First-principles data

| compound | symmetry | case | method | remark | formation energy [eV] |
|---|---|---|---|---|---|
| HfZrN₂ | P-3m1 | neutral N vacancy (V_{N}) (next to 6 Zr), vs. pure elements, 36 atoms/cell | DFT-PBE | doubtful: it includes the strain energy of another functional's geometry | 3.17 |
| quartz (silicon dioxide) | P3₂21 | neutral native O interstitial (Oᵢ), O-rich case, periodic cell with 27 atoms | DFT (LDA) | - | 1.83 |
| GaAl3O6 | R3 | neutral Al vacancy (site 2 of 3), 40-atom cell, from the pure elements | DFT-PBEsol | - | 12.30 |
| Si₄C₃Ge | I-42m | neutral C vacancy (V_{C}) (site 2 of 2), vs. pure elements, 32 atoms/cell | DFT-PBE | - | 0.99 |
| α-trilithium antimonide | - | neutral O interstitial (Oᵢ), Sb-rich case, periodic cell with 24 atoms | MACE-MPA-0 (machine-learned potential) | - | -3.03 |
| Mg₅Se₂Te₃ | C2/m | neutral Te vacancy (V_{Te}) (site 2 of 2), vs. pure elements, 40 atoms/cell | MACE-MPA-0 (machine-learned potential) | - | 2.32 |
| TiSnS3Te | P3m1 | neutral Ti vacancy, 24-atom cell, from the pure elements | optB88-vdW | doubtful: it includes the strain energy of another functional's geometry | 4.05 |
| SiC | R3m | neutral Li interstitial, under +2% of biaxial strain in the (111) plane, 54-atom cell, C-rich | DFT (LDA) | doubtful: it includes the strain energy of another functional's geometry | 0.96 |
| Ti₃Ta₃C₄N₂ | P4mm | neutral C vacancy (V_{C}) (site 3 of 4), vs. pure elements, 48 atoms/cell | DFT-PBE | - | 0.88 |
| Mo₂S₃Te | P3m1 | neutral native S interstitial (Sᵢ), vs. pure elements, 24 atoms/cell | SevenNet-l3i5+D3(BJ) (machine-learned potential) | - | 0.66 |
| Al₇Te₁₀ | R32 | neutral Te vacancy (V_{Te}) (site 1 of 5), Te-rich case, periodic cell with 34 atoms | DFT-PBEsol | - | 2.33 |
| TiNbCo4 | F-43m | neutral Ti-on-Nb antisite, 24-atom cell, from the pure elements | MACE-MPA-0 (machine-learned potential) | - | -0.43 |
| HfS₂ (hafnium disulphide) | - | neutral Hf vacancy (V_{Hf}) in a sheet, Hf-rich case, periodic cell with 36 atoms | SevenNet-0 (machine-learned potential) | - | 8.03 |
| HfZrTiN₃ | P3m1 | neutral N vacancy (V_{N}) (next to 3 Hf and 3 Zr), vs. pure elements, 24 atoms/cell | PET-OMat-S (machine-learned potential) | - | 3.51 |
| rhombohedral molybdenum(IV) selenide | - | neutral Mo vacancy (V_{Mo}), Se-rich case, periodic cell with 36 atoms | rVV10 | - | 3.28 |
| BeMg₂S₂Se | P3m1 | neutral Be vacancy (V_{Be}), vs. pure elements, 24 atoms/cell | MS2 | doubtful: it includes the strain energy of another functional's geometry | 3.89 |
| HfNbS₄ | - | neutral Nb-on-Hf antisite (Nb_{Hf}) in a sheet, supercell of 36 atoms at an in-plane biaxial strain of +1%, chemical potentials of the pure elements | DFT (LDA) | doubtful: it includes the strain energy of another functional's geometry | 1.33 |
| Al₅PSbAs₃ | P1 | neutral Al vacancy (V_{Al}) (next to 2 As and 2 P), vs. pure elements, 30 atoms/cell | DFT-PBE | doubtful: it includes the strain energy of another functional's geometry | 3.88 |
| HfZrO₄ (hafnium zirconate) | Pmn2₁ | neutral Hf-on-Zr antisite (Hf_{Zr}), vs. pure elements, 24 atoms/cell | DFT-r2SCAN | doubtful | -0.45 |
| Ga₂AsP | P-4m2 | neutral Ga-on-P antisite (Ga_{P}), vs. pure elements, 32 atoms/cell | DFT-PBE | doubtful | 2.09 |
| WMo₇N₈ | Cm | neutral Mo vacancy (V_{Mo}) (site 3 of 5), vs. pure elements, 32 atoms/cell | SCAN | doubtful: it includes the strain energy of another functional's geometry | 1.16 |
| Ge₉Si | R3m | neutral Ge vacancy (V_{Ge}) (site 5 of 9), Si-rich case, periodic cell with 40 atoms | DFT-r2SCAN | doubtful: it includes the strain energy of another functional's geometry | 2.68 |
| TiHfCN | R3m | neutral N vacancy (V_{N}), vs. pure elements, 28 atoms/cell | PET-OMAD-S (machine-learned potential) | - | 3.49 |
| sinoite (disilicon dinitride oxide) | - | neutral N vacancy (V_{N}), vs. pure elements, 30 atoms/cell | PBE+D3 | doubtful: it includes the strain energy of another functional's geometry | 5.55 |
| TaWMo5P7 | P3m1 | neutral Mo vacancy (site 3 of 5), 42-atom cell, from the pure elements | DFT-PBE | - | 2.23 |
| Zr2CS MAX phase | P63/mmc | neutral S vacancy, 32-atom cell, from the pure elements | DFT-PBEsol | - | 4.34 |
| Al₃BN₄ | Cmc2₁ | neutral Cu interstitial (Cuᵢ), vs. pure elements, 32 atoms/cell | DFT-PBE | - | 6.26 |
| WMoS₃Se | P3m1 | neutral Se vacancy (V_{Se}), vs. pure elements, 24 atoms/cell | PBE+D3(BJ) | - | 2.77 |
| MnInAlO4 | Imma | neutral O vacancy (next to 2 Al, 1 In and 1 Mn), 28-atom cell, from the pure elements | DFT-PBE | not the ground state; doubtful: it includes the strain energy of another functional's geometry | 4.57 |
| ferroelectric sodium nitrite | - | neutral O vacancy (V_{O}), vs. pure elements, 32 atoms/cell | DFT (LDA) | doubtful: it includes the strain energy of another functional's geometry | 3.37 |
| CdZnS₂ | Pm | neutral Zn-on-S antisite (Zn_{S}) (site 5 of 6), vs. pure elements, 24 atoms/cell | DFT-PBE | - | 3.97 |
| SrCuO₂ | Cmcm | neutral Li interstitial (Liᵢ), vs. pure elements, 32 atoms/cell | DFT-r2SCAN | doubtful: it includes the strain energy of another functional's geometry | -0.77 |